According to vdW-DF3-opt1, La2CuNi2 (Immm) has a D(E) averaged from about 0.2 eV below to about 0.2 eV above E_F of 0.806 states/eV per atom.
At the HSE06 level, HfCo3 intermetallic (Pm-3m, cubic) (remark: doubtful: the run may have ended in a false, metastable or unconverged electronic or spin state; without LO-TO splitting) shows a highest-frequency Γ mode without LO–TO splitting of 235 cm-1.
At the GGA-PBEsol level, β-Be3N2 shows a lowest optical phonon frequency at Γ (imaginary shown as negative) of 240.6 cm-1.
At the MACE-MPA-0 (machine-learned potential) level, ordered Cd0.25Hg0.75BiAs (P3m1, trigonal) (remark: doubtful: it relaxed to a cell whose proportions differ from the given one's by over 8%) shows a second-order elastic constant C44 of 3.88 GPa, a highest zone-center phonon frequency of the computed cell of 160.4 cm-1, a Poisson's ratio (Hill) of 0.356, a polycrystalline longitudinal elastic wave velocity v_l of 1.740 km s⁻¹, a transverse wave speed c_T in a polycrystalline solid of 0.823 km s⁻¹ and a Debye temperature Θ_D from the average sound velocity of 88.23 K.